Calculated properties

crystal, symmetry, functional, result
RhRuKAs2, "I-4m2, #119", DFT (r2SCAN), principal component of the electric field gradient at the potassium site -1.53 ×10²¹ V/m²; electric field gradient asymmetry η at the potassium nucleus 0.00; abs(CQ) for K 2.23 MHz; maximum potassium nuclear quadrupole resonance (NQR) frequency 1.12 MHz; principal component of the electric field gradient at the ruthenium site 2.20 ×10²¹ V/m²; electric field gradient asymmetry η at the ruthenium nucleus 0.00
Pt6FeV2, "P-62m, #189", DFT (r2SCAN), principal component of the electric field gradient at the vanadium site 2.49 ×10²¹ V/m²; electric field gradient asymmetry η at the vanadium nucleus 0.13; abs(CQ) for V 3.13 MHz; maximum vanadium nuclear quadrupole resonance (NQR) frequency 0.670 MHz; principal component of the electric field gradient at the iron site 4.25 ×10²¹ V/m²; electric field gradient asymmetry η at the iron nucleus 0.01
Sn6AgBa2, "P-3m1, #164", DFT (r2SCAN), principal component of the electric field gradient at the tin site 11.7 ×10²¹ V/m²; electric field gradient asymmetry η at the tin nucleus 0.77
Ru2MnCr, "Amm2, #38", DFT (r2SCAN), principal component of the electric field gradient at the chromium site 1.64 ×10²¹ V/m²; electric field gradient asymmetry η at the chromium nucleus 0.15; abs(CQ) for Cr 5.96 MHz; maximum chromium nuclear quadrupole resonance (NQR) frequency 2.99 MHz; principal component of the electric field gradient at the manganese site 2.99 ×10²¹ V/m²; electric field gradient asymmetry η at the manganese nucleus 0.03
Cs3ScAs2O8, "P-3m1, #164", DFT (r2SCAN), principal component of the electric field gradient at the scandium site 1.91 ×10²¹ V/m²; electric field gradient asymmetry η at the scandium nucleus 0.00; abs(CQ) for Sc 10.2 MHz; maximum scandium nuclear quadrupole resonance (NQR) frequency 2.18 MHz; principal component of the electric field gradient at the arsenic site -4.70 ×10²¹ V/m²; electric field gradient asymmetry η at the arsenic nucleus 0.00
Cu3Pt2Lu, "R3m, #160", DFT (r2SCAN), principal component of the electric field gradient at the lutetium site 5.01 ×10²¹ V/m²; electric field gradient asymmetry η at the lutetium nucleus 0.00; abs(CQ) for Lu 423 MHz; maximum lutetium nuclear quadrupole resonance (NQR) frequency 90.7 MHz; principal component of the electric field gradient at the copper site -4.38 ×10²¹ V/m²; electric field gradient asymmetry η at the copper nucleus 0.93
Y2CeCs3Se6, "C2/m, #12", r2SCAN+rVV10, principal component of the electric field gradient at the yttrium site 1.48 ×10²¹ V/m²; electric field gradient asymmetry η at the yttrium nucleus 0.05
Be2CuPt3, "P4/mmm, #123", DFT (r2SCAN), principal component of the electric field gradient at the copper site 0.89 ×10²¹ V/m²; electric field gradient asymmetry η at the copper nucleus 0.00; abs(CQ) for Cu 4.74 MHz; maximum copper nuclear quadrupole resonance (NQR) frequency 2.37 MHz; principal component of the electric field gradient at the beryllium site -0.03 ×10²¹ V/m²